Simulation summary

When TiBi (#198) is calculated with HSE12s, the theoretical bandgap is 0.00 eV.
We ran r2SCAN+rVV10 on the (110) surface of Mg₃Ir₂Ag (#123) (4.5-Å-thick slab) and found that its surface energy γ is 1.60 J/m^2.
We ran HSE06 on a lutetium-on-palladium substitution in pyrite-type PdN₂ (#205) (substituted fraction x = 1/8) (remark: doubtful: it includes the strain energy of another functional's geometry) and found that its substitution energy is -2.94 eV.
When a neutral vacant plutonium site in PuCl₃ (#176) (24-atom simulation cell, Pu-rich chemical potentials) is calculated with r2SCAN (remark: doubtful: it includes the strain energy of another functional's geometry), the energy of formation is 6.89 eV.
We ran r2SCAN+SOC on a neutral vacant copper site in SrCu₂Se₂ (#164) (45-atom supercell, referenced to the pure elements) (remark: doubtful: it includes the strain energy of another functional's geometry) and found that its energy of formation is -0.06 eV.
We ran AM05 on LiCoSO₄F (#2) and found that its maximum spin magnetic moment on a single atom is 2.600 μ_B.
We ran r2SCAN on a neutral vacant nitrogen site in TaNbN₂ (#164) (36-atom supercell, referenced to the pure elements) and found that its energy of formation is 3.93 eV.
We ran PBEsol on Sn₂Ge₃SeTe₄ (#160) and found that its Hill-averaged shear modulus GH is 28.98 GPa, its polycrystalline Young's modulus (Hill) is 71.07 GPa, its elastic stiffness coefficient c11 is 96.70 GPa, its elastic stiffness coefficient c12 is 19.71 GPa and its elastic stiffness coefficient c13 is 28.20 GPa.
When a (100) film of RbMgAgTe2 (about 9 Å thick, with S for the outermost Te) is calculated with r2SCAN, the ionisation energy is 4.03 eV.
When the (11-20) surface of RbPtO₆I (#149) (10.4-Å-thick slab) is calculated with PBEsol, the surface energy γ is 0.90 J/m^2.
We ran r2SCAN+rVV10 on the (010) surface of CsNa₂H₂F (#71) (4.6-Å-thick slab) and found that its electron affinity (EA) is 0.42 eV.
When WMoCr (#129) is calculated with LDA (remark: doubtful: it includes the strain energy of another functional's geometry), the formation energy per atom is 0.10 eV atom⁻¹.
When a (001) thin film of AuBiTe (~10 Å thick, indexed on the ordered crystal's axes, outermost Bi replaced by As) is calculated with LDA, the density of states within about 0.2 eV of the Fermi energy is 0.447 states/eV per atom.
We ran HISS on a zirconium-on-titanium substitution in TiTaN (#156) (16.7% Zr doping) and found that its density of states within about 0.4 eV of the Fermi energy is 0.232 states/eV per atom.
When a tungsten-on-scandium substitution in MgSc₂Al₉ (#123) (substituted fraction x = 1/8) is calculated with SOGGA11, the density of states within about 0.4 eV of the Fermi energy is 0.397 states/eV per atom.
We ran HSE06 on MgSc₄PdCu₂ (#166) and found that its density of states within about 0.2 eV of the Fermi energy is 0.561 states/eV per atom.